Calculated properties

| crystal | space group | functional | formation energy per atom [eV/atom] |
|---|---|---|---|
| CuFeRh2O5 | Cmcm | r2SCAN+U | -0.95 |
| La2Ni2Se5 | P4/mmm, No. 123 | r2SCAN+rVV10 | -1.10 |
| PtGaSi2 | P-3m1 | r2SCAN meta-GGA | -0.29 |
| NbTiY | Pm, No. 6 | r2SCAN meta-GGA | 0.07 |